Calculated properties

Sc2CoAg (P4/mmm) was studied in MS-PBEl, where its DOS within ~0.2 eV of EF equals 0.614 states/eV per atom, its average Fermi velocity equals 4.754 10⁵ m/s, its spin polarisation of the electronic states near the Fermi level equals 11.99 % and its maximum local spin moment equals 1.364 μB.